- MgSiAsP (I212121): r2SCAN formation enthalpy -0.47 eV per atom
- GaZn2Pt (P4/mmm): HISS (remark: without LO-TO splitting) maximum zone-center phonon frequency (no LO-TO splitting) 239 cm⁻¹
- ordered TaSi0.5Ge1.5 (C2): WC (remark: doubtful: it includes the strain energy of another functional's geometry) formation enthalpy -0.27 eV per atom
- Cd4SSe3 (R3m): r2SCAN wavenumber of the lowest-lying optical phonon at the Brillouin zone centre (negative if imaginary) 27.79 cm⁻¹